orthorhombic Fe3B (Pnma) was studied in r²SCAN, where its mean Bader atomic volume of iron equals 10.4 Å³ and its mean Bader atomic volume of boron equals 8.6 Å³.
Within r²SCAN, MgCu4ZnIn2 (P4/mmm) (remark: metallic, and in good metals electrons carry most of the heat) is found to have a bulk modulus divided by modulus of rigidity of 2.64, a longitudinal wave velocity of 4.41 km/s, a transverse speed of sound of 2.21 km/s, an average elastic wave velocity v_m of 2.48 km/s, a θ_D of 299 K and a minimum lattice thermal conductivity κ_min of 0.81 W m-1 K-1.
Within r²SCAN, Mg2Ti3O8 (C2/m) is found to have a bulk modulus divided by modulus of rigidity of 3.45, a longitudinal wave velocity of 7.58 km/s, a transverse speed of sound of 3.47 km/s, an average elastic wave velocity v_m of 3.91 km/s, a θ_D of 525 K and a minimum lattice thermal conductivity κ_min of 1.6 W m-1 K-1.
Within HSE06, MnSO4 (F-43m) is found to have a calculated E_g (direct) of 6.06 eV.